Calculated properties

[the study of doping limits (r2SCAN, against HSE06's band edges)] rhombohedral scandium indium sulfide ScIn3S6 (R3): n-type pinning energy below the CBM = -0.17 eV, p-type Fermi level limit above E_v = 0.79 eV, larger of the n-type and p-type doping limits = 0.79 eV
[the study of doping limits (r2SCAN+rVV10, against HSE06's band edges)] monoclinic In2Ag2GeSe6 (Cc): n-type pinning energy below the CBM = -0.01 eV, p-type Fermi level limit above E_v = 0.34 eV, larger of the n-type and p-type doping limits = 0.34 eV
[the study of doping limits (r2SCAN, against HSE06's band edges)] monoclinic cadmium zinc oxide CdZn3O4 (P21): n-type pinning energy below the CBM = -1.59 eV, p-type Fermi level limit above E_v = 0.19 eV
[the study of doping limits (r2SCAN+rVV10, against HSE06's band edges)] monoclinic In4SbAsP2 (Pc): n-type pinning energy below the CBM = -0.81 eV, p-type Fermi level limit above E_v = -0.58 eV
[the study of doping limits (r2SCAN+rVV10, against HSE06's band edges)] trigonal ScNa3Ge2Se6 (P-31c): n-type pinning energy below the CBM = 1.03 eV, p-type Fermi level limit above E_v = 0.39 eV, min(n-type doping limit below CBM, p-type doping limit above VBM) = 0.39 eV
[the study of doping limits (r2SCAN, against HSE06's band edges)] w-aluminium nitride: n-type pinning energy below the CBM = -0.21 eV, p-type Fermi level limit above E_v = 0.23 eV
[the study of doping limits (r2SCAN, against HSE06's band edges)] triclinic In6Mg6Li6Te17Se (P1): n-type pinning energy below the CBM = 0.92 eV, p-type Fermi level limit above E_v = 0.82 eV, min(n-type doping limit below CBM, p-type doping limit above VBM) = 0.82 eV
[the study of doping limits (r2SCAN, against HSE06's band edges)] triclinic magnesium gallium tin phosphide MgGa3SnP5 (P1): n-type pinning energy below the CBM = 0.74 eV, p-type Fermi level limit above E_v = 0.70 eV, min(n-type doping limit below CBM, p-type doping limit above VBM) = 0.70 eV